Computed values

vdW-DF-C09 run on ZnCa3O4 (space group Cmmm, no. 65), point defect V_O^× (next to 5 Ca and 1 Zn), supercell size: 32 atoms, reference: pure elements (remark: doubtful: it includes the strain energy of another functional's geometry) finished: formation energy = 6.5 eV
optB88-vdW run on AuCu2Zn (space group I-4m2), (100) surface, 5.6 Å film finished: work function = 4.8 eV
hybrid DFT (HSE06) run on Co3Y2Ge (space group R-3m, no. 166), point defect V_Y^×, 24-atom host supercell finished: spin polarisation near the Fermi level = -5.37 %, net spin moment of the cell = 13.72 μB, largest spin moment on one atom = 1.877 μB
TASK run on MnTiTe4 (space group P-3m1, no. 164), point defect Sn_Ti, 1 in every 4 substituted (remark: doubtful) finished: net spin moment of the cell = 11.8 μB